RuTi [#221], in the RuZr lattice / DFT-LDA / DOS within ~0.2 eV of EF: 0.293 states/eV per atom / mean carrier speed at the Fermi energy: 5.343 10⁵ m/s
ZrGeSi₂O₈ [#12] / DFT (PBEsol) / lowest q = 0 optical phonon frequency ν_opt (minus sign if imaginary): 46.71 1/cm / mean high-frequency relative permittivity: 4.314 / zero-frequency electronic refractive index (directional average): 2.077